First-principles data

DFT (r2SCAN) gives CaScPt4 (F-43m) a density of states within about 0.4 eV of the Fermi level of 0.640 states/eV per atom.
DFT (PBE) gives the (101) surface of RhPb2 (I4/mcm) (8.8 Å film) a density of states within about 0.2 eV of the Fermi level of 0.573 states/eV per atom.
DFT (PBEsol) gives a (110) slab of MnCoB4 (Pmm2) (7.1 Å thick film) a work function of 5.25 eV.
PBE+D3(BJ) gives a freestanding sheet of vanadyl arsenate (VAsO5) (P-1) (1 ML) a calculated smallest direct gap of 1.647 eV.
DFT (r2SCAN) gives the (110) surface of zinc-blende AlAs (F-43m) (6.1 Å film) a calculated band gap of 0.62 eV. As measured, bulk AlAs (zincblende, F-43m) has a band gap of 2.23 eV (0 K).
DFT (PBEsol) gives a (010) slab of silver aluminate (AgAlO2) (Pna21) (10.3 Å thick film) an electron affinity of 5.23 eV.
DFT (PBEsol) gives a neutral vacancy on the silicon sublattice (V_Si) (site 5 of 5) in Ge7Si5 (R3) (24-atom host supercell, Ge-rich regime) a formation energy of 2.48 eV.
DFT (PBE) gives a freestanding sheet of HfTiTeSe3 an energy of mixing from HfTiSe4 and HfTiTe4 as such sheets of 3.388 meV/atom.